MnPO4·H2O (C2/c), at 300 K by r2SCAN+U => lattice thermal conductivity along the a axis within a single 100 nm grain 7.6 W/m·K, grain-interior phonon thermal conductivity parallel to b at 100 nm grain size 7.0 W/m·K, c-axis lattice thermal conductivity of a single 100 nm grain 5.0 W/m·K
VCuO4 (Imma), temp. 600 K by r2SCAN+rVV10 => lattice thermal conductivity along the a axis within a single 100 nm grain 7.4 W/m·K, grain-interior phonon thermal conductivity parallel to b at 100 nm grain size 3.4 W/m·K, c-axis lattice thermal conductivity of a single 100 nm grain 0.68 W/m·K
SiH (P-3m1), temp. 300 K by r2SCAN+rVV10 => lattice thermal conductivity along the a axis within a single 100 nm grain 12 W/m·K, grain-interior phonon thermal conductivity parallel to b at 100 nm grain size 12 W/m·K, c-axis lattice thermal conductivity of a single 100 nm grain 2.8 W/m·K
BiYBa2O6 (R-3), temp. 300 K by r²SCAN => lattice thermal conductivity along the a axis within a single 100 nm grain 1.3 W/m·K, grain-interior phonon thermal conductivity parallel to b at 100 nm grain size 1.3 W/m·K, c-axis lattice thermal conductivity of a single 100 nm grain 1.5 W/m·K
CuCrF6 (R-3), at 600 K by r2SCAN+U => lattice thermal conductivity along the a axis within a single 100 nm grain 4.7 W/m·K, grain-interior phonon thermal conductivity parallel to b at 100 nm grain size 4.7 W/m·K, c-axis lattice thermal conductivity of a single 100 nm grain 6.8 W/m·K
rubidium 2-thiobarbiturate (RbC4O2N2H3S) (C2/m), temp. 300 K by r²SCAN => grain-interior phonon thermal conductivity parallel to b at 100 nm grain size 1.6 W/m·K, c-axis lattice thermal conductivity of a single 100 nm grain 0.68 W/m·K
CaSe2O5 (Pbcn), at 300 K by r²SCAN => lattice thermal conductivity along the a axis within a single 100 nm grain 1.0 W/m·K, c-axis lattice thermal conductivity of a single 100 nm grain 1.1 W/m·K
Nd2CuS2O14Te2 (P-1), temp. 600 K by r²SCAN => lattice thermal conductivity along the a axis within a single 100 nm grain 1.6 W/m·K, grain-interior phonon thermal conductivity parallel to b at 100 nm grain size 1.0 W/m·K
sodium metaphosphate (NaPO3) (P-1), temp. 300 K by r²SCAN => lattice thermal conductivity along the a axis within a single 100 nm grain 3.1 W/m·K, grain-interior phonon thermal conductivity parallel to b at 100 nm grain size 1.2 W/m·K
aluminum phosphate (AlPO4) (I-4), temp. 300 K by r²SCAN => lattice thermal conductivity along the a axis within a single 100 nm grain 8.6 W/m·K, grain-interior phonon thermal conductivity parallel to b at 100 nm grain size 8.6 W/m·K, c-axis lattice thermal conductivity of a single 100 nm grain 6.0 W/m·K
iron(II) dihydrogen diphosphate (FeH2P2O7) (C2/c), temp. 600 K by r2SCAN+U => grain-interior phonon thermal conductivity parallel to b at 100 nm grain size 2.3 W/m·K, c-axis lattice thermal conductivity of a single 100 nm grain 1.8 W/m·K
CsNa2Be6B5O15 (C2), temp. 300 K by r²SCAN => grain-interior phonon thermal conductivity parallel to b at 100 nm grain size 1.9 W/m·K
monoclinic barium carbonate, temp. 300 K by r²SCAN => lattice thermal conductivity along the a axis within a single 100 nm grain 2.0 W/m·K, grain-interior phonon thermal conductivity parallel to b at 100 nm grain size 2.2 W/m·K, c-axis lattice thermal conductivity of a single 100 nm grain 1.8 W/m·K
Be2KB3O7 (C2/c), temp. 300 K by r²SCAN => lattice thermal conductivity along the a axis within a single 100 nm grain 4.8 W/m·K, grain-interior phonon thermal conductivity parallel to b at 100 nm grain size 4.3 W/m·K, c-axis lattice thermal conductivity of a single 100 nm grain 2.3 W/m·K
TiBiSbO6 (P-31c), temp. 300 K by r²SCAN => lattice thermal conductivity along the a axis within a single 100 nm grain 2.0 W/m·K, grain-interior phonon thermal conductivity parallel to b at 100 nm grain size 2.0 W/m·K, c-axis lattice thermal conductivity of a single 100 nm grain 1.8 W/m·K
AgFeSe2O8 (C2/m), temp. 300 K by r2SCAN+U => grain-interior phonon thermal conductivity parallel to b at 100 nm grain size 1.9 W/m·K
chantalite (CaAl2SiO8H4), temp. 300 K by r²SCAN => c-axis lattice thermal conductivity of a single 100 nm grain 3.5 W/m·K
CsZr2As3O12 (R-3c), temp. 300 K by r²SCAN => c-axis lattice thermal conductivity of a single 100 nm grain 1.6 W/m·K
eveite Mn2AsO5H, temp. 300 K by r2SCAN+U => lattice thermal conductivity along the a axis within a single 100 nm grain 1.5 W/m·K, c-axis lattice thermal conductivity of a single 100 nm grain 1.9 W/m·K
RbInSe2O8 (R-3), temp. 300 K by r²SCAN => lattice thermal conductivity along the a axis within a single 100 nm grain 1.4 W/m·K, grain-interior phonon thermal conductivity parallel to b at 100 nm grain size 1.4 W/m·K
Na3B3O7H2 (Pnma), temp. 300 K by r²SCAN => lattice thermal conductivity along the a axis within a single 100 nm grain 2.3 W/m·K, grain-interior phonon thermal conductivity parallel to b at 100 nm grain size 2.0 W/m·K, c-axis lattice thermal conductivity of a single 100 nm grain 1.5 W/m·K